[r²SCAN+rVV10] V2CdBr6, neutral Br vacancy (next to 3 V) in a sheet, 27-atom cell (remark: not the ground state): ionisation energy = 4.9 eV
[r2SCAN] Sb2Se3, sheet: ionisation energy = 5.1 eV
[LDA] TlHfS2F (P21/m), (010) surface, 12.7 Å film: ionisation energy = 5.7 eV
[PBEsol] BeZn4Se3Te2 (Imm2), (100) surface, 8.1 Å film: ionisation energy = 5.3 eV
[optB88-vdW] S₂Sb (C2/m), nanosheet, 1-layer: ionisation energy = 5.0 eV
[PBEsol] Ag₂CaS₄Sn(100) (I-42m), d_slab = 9.2 Å: ionisation energy = 5.5 eV
[PBEsol] Ba₂O₈Zr₃(110) (C2/m), d_slab = 11.5 Å: ionisation energy = 5.1 eV
[HISS] perovskite scandium chromite(001), d_slab = 10.0 Å (remark: not the ground state): ionisation energy = 6.9 eV
[TASK] B₃N₂P(100) (I-4m2), d_slab = 5.5 Å: ionisation energy = 4.2 eV
[r²SCAN+D4] trigonal potassium hexahydridosilicate(11-20), d_slab = 10.6 Å: ionisation energy = 4.0 eV
[HSE06] Hg₂SSe(110) (I-42d), d_slab = 6.4 Å: ionisation energy = 5.9 eV
[HISS+SOC] Br₄Cl₂TiTl₂(001) (C2/m), d_slab = 11.7 Å: ionisation energy = 7.7 eV
[PBE0@PBE] BeMgSe₂(11-20) (P3m1), d_slab = 7.8 Å: ionisation energy = 7.0 eV
[PBEsol] BaISbSr(11-20) (R3m), d_slab = 9.8 Å: ionisation energy = 3.6 eV
[HSE06] In2Al2N3P (P3m1), (11-20) surface, 8.5 Å film: ionisation energy = 4.9 eV
[HSE06] BaHfWN4 (P21/m), (100) surface, 10.8 Å film: ionisation energy = 5.3 eV
[HSE06] AsFSrZn(100) (P4/nmm), d_slab = 4.1 Å: ionisation energy = 4.5 eV
[PBEsol] In2SnBr2I2 (C2/m), (110) surface, 12.4 Å film: ionisation energy = 5.4 eV
[HSE06] Bi₃SbSe₆(010) (P2₁/m), d_slab = 8.2 Å: ionisation energy = 5.7 eV
[HISS] La₂OSe₂(110) (Cmc2₁), d_slab = 4.0 Å: ionisation energy = 5.1 eV
[BLYP+D3] kermesite (antimony oxysulfide) (P-1), nanosheet, 1-layer: ionisation energy = 4.9 eV
[HISS+SOC] AlBiO₃(001) (Pcca), d_slab = 9.8 Å: ionisation energy = 6.4 eV
[HSE06] In4P3Sb (R3m), (11-20) surface, 6.4 Å film: ionisation energy = 5.4 eV
[HSEsol] MgPb₄Se₅(010) (C2/m), d_slab = 8.4 Å: ionisation energy = 5.2 eV
[PBEsol] CaLa2HfO6 (P21/c), (010) surface, 11.9 Å film: ionisation energy = 5.4 eV
[PBEsol+D3(BJ)] Bi₅Sb₇(010) (Cm), d_slab = 19.9 Å: ionisation energy = 4.4 eV
[r²SCAN+D3(BJ)] magnesium titanium trioxide(100) (P-1), d_slab = 10.0 Å: ionisation energy = 5.9 eV
[r²SCAN+rVV10] Sn2GeSi (P21/m), (001) surface, 7.0 Å film, hydrogen-capped: ionisation energy = 4.8 eV
[r²SCAN+D3(BJ)] InSSbSe₂, nanosheet (remark: doubtful): ionisation energy = 5.5 eV
[BEEF-vdW] Pt₄S₃Se₅, nanosheet (remark: doubtful): ionisation energy = 5.9 eV
[LDA] CdZn2SSe2 (I-4m2), (100) surface, 8.0 Å film: ionisation energy = 5.8 eV
[LDA] Cd₅Se₃Te₂(100) (I-4m2), d_slab = 4.4 Å: ionisation energy = 5.6 eV